First-principles data

According to PBEsol, Y3TaO7 (space group Cmcm, No. 63) (at 4 GPa) has a hole effective mass mh* harmonically averaged over directions of 1.764 m0.
At the GFN1-xTB (tight binding) level, SiGe (space group P-3m1, No. 164) (+1.6% biaxial strain in the (11-20) plane) shows an atomic volume of 23.6 A^3/atom.
According to TPSS, RuCoNi2 (space group P-6m2, No. 187) has a net magnetic moment μ of 0.67 Bohr magnetons per atom.
According to r2SCAN, Sr2PdO3 (space group Immm, No. 71) (-1% uniaxial strain along [001]) has a lowest optical-branch frequency at the BZ center (negative for an imaginary mode) of -71.04 cm⁻¹.